Calculated properties

Formula	Space group	Functional	Result
Na4Cd2Si3O10	C2/c	r²SCAN	mean Bader atomic volume of sodium 9.0 Å3; mean Bader atomic volume of cadmium 16.1 Å3; mean Bader atomic volume of silicon 2.9 Å3; mean Bader atomic volume of oxygen 17.4 Å3
K3AgF7	Cm	r²SCAN	mean Bader atomic volume of potassium 19.8 Å3; mean Bader atomic volume of silver 11.1 Å3; mean Bader atomic volume of fluorine 15.8 Å3
Au3Zn2Ga2	C2/m	r²SCAN	mean Bader atomic volume of gold 21.8 Å3; mean Bader atomic volume of zinc 12.6 Å3; mean Bader atomic volume of gallium 15.0 Å3
Np(BF4)3	P6_3/m	r²SCAN+U	mean Bader atomic volume of neptunium 17.6 Å3; mean Bader atomic volume of boron 1.0 Å3; mean Bader atomic volume of fluorine 14.7 Å3
BaPd4Sn2	I4/mcm	r²SCAN	mean Bader atomic volume of barium 25.8 Å3; mean Bader atomic volume of palladium 19.5 Å3; mean Bader atomic volume of tin 21.4 Å3
In2AlAs3	I-4m2	r²SCAN+rVV10	mean Bader atomic volume of indium 22.8 Å3; mean Bader atomic volume of aluminum 7.9 Å3; mean Bader atomic volume of arsenic 34.5 Å3
cubic perovskite cesium cadmium fluoride	-	r²SCAN	mean Bader atomic volume of cesium 31.6 Å3; mean Bader atomic volume of cadmium 13.9 Å3; mean Bader atomic volume of fluorine 14.7 Å3
CaYPtAu	Amm2	r²SCAN	mean Bader atomic volume of calcium 13.4 Å3; mean Bader atomic volume of yttrium 16.2 Å3; mean Bader atomic volume of platinum 32.1 Å3; mean Bader atomic volume of gold 31.4 Å3